First-principles data

| compound | system | method | remark | result |
|---|---|---|---|---|
| single adatom of Ta at a step of type A (square microfacet) on Al(111) | - | r2SCAN+rVV10 | this method missed its lab check on metal adatoms; one such structure, met by chance | atomic adsorption energy with respect to the isolated atom, once incorporated into or reconstructing the surface -8.700 eV |
| amorphous indium zinc oxide with an atomic In:Zn ratio of 2:1 | In atom (bonded to 6 O; to 5 O without the defect; 3.68 Å from the defect) at interstitial H (charge -1; as H on metal; nearest metals In at 1.9 Å, In at 1.9 Å, In at 2.5 Å, In at 3.1 Å and In at 3.4 Å) | LAK on r2SCAN geometries | such values missed their lab check, which had only other elements; a learned potential made the glass; the structure isn't a minimum in HSE06; usually not the lowest form at this charge; includes a lasting rearrangement of the glass; the sign means little, as η is near 1 | C_Q(¹¹⁵In) -126 MHz |
| α-cristobalite SiO2(101) with 4.9 single silanols per nm² | C atom (bonded to H and 2 C; one of 3 alike) of intact adsorbed Sc(MeCp)3, coverage 0.61 per nm² | r2SCAN on r2SCAN+rVV10 geometries | partly dissociated, with a bond stretched by over 18% | ground-state Bader charge of C -0.14 e; final-state Bader charge of C, including the core-hole charge -1.24 e; increase in the adsorbate's Bader electron population with the core hole (an overestimate of the charge transfer) 0.07; max–min spread in initial-state C 1s chemical shifts among like atoms 0.16 eV |
| amorphous gallium zinc oxide with an atomic Ga:Zn ratio of 5:1 | Ga atom (bonded to 5 O; 2.85 Å from the defect) at interstitial H (charge +1; as a hydroxyl; nearest metals Ga at 2.4 Å, Ga at 2.5 Å, Ga at 2.9 Å, Ga at 3.1 Å and Zn at 3.3 Å) | r2SCAN meta-GGA | not checked against measurements; a learned potential made the glass; without the cell's charged background, about 0.2 eV higher per unit of positive charge; with the core hole its sign may differ | ΔEB(Ga 1s, initial state) with respect to the pristine-film Ga average 0.28 eV; initial-state Ga 1s core-level binding energy shift relative to the same atom in the defect-free structure 0.15 eV |